formula & space group & system & method & remark & surface energy [J/m²] \\
\hline
NiHfSi(210) surface & No. 62 & spin polarisation off & DFT (r2SCAN) & - & 2.18 \\
SnInTe$_2$(10$\bar{1}$7) surface & No. 166 & - & r2SCAN+rVV10 & - & 0.38 \\
Ni$_{12}$Fe$_3$Ge(110) surface & No. 229 & - & DFT (r2SCAN) & - & 2.37 \\
ZnIrTi(11$\bar{2}$2) surface & No. 194 & - & DFT (r2SCAN) & - & 1.67 \\
Zn2GeTe4 & I-4 & (100) surface & r2SCAN+rVV10 & - & 0.47 \\
SnZnMg(10$\bar{1}$0) surface & No. 186 & - & DFT (r2SCAN) & - & 0.71 \\
orthorhombic TaBiO$_4$(101) surface & - & - & DFT (r2SCAN) & - & 0.84 \\
InCu$_2$Hf$_2$(001) surface & No. 136 & - & DFT (r2SCAN) & - & 2.02 \\
Sr$_2$CN$_2$F$_2$(01$\bar{1}$2) surface & No. 164 & - & r2SCAN+rVV10 & - & 0.65 \\
Ga$_2$Sr$_3$As$_4$(001) surface & No. 15 & - & DFT (r2SCAN) & - & 0.60 \\
GaReV$_6$(110) surface & No. 200 & - & DFT (r2SCAN) & - & 3.04 \\
Sr$_3$GeO$_5$(211) surface & No. 108 & - & DFT (r2SCAN) & perhaps lowered by a distortion & 1.10 \\
Sn16SeS31 & R3m & (11-23) surface & DFT (r2SCAN) & - & 0.43 \\
AlAgMg$_2$(310) surface & No. 63 & - & DFT (r2SCAN) & - & 0.88 \\
Ga$_7$Ca$_6$O$_{16}$(310) surface & No. 220 & - & DFT (r2SCAN) & - & 0.88 \\
CuNbSi(013) surface & No. 62 & - & DFT (r2SCAN) & - & 2.24 \\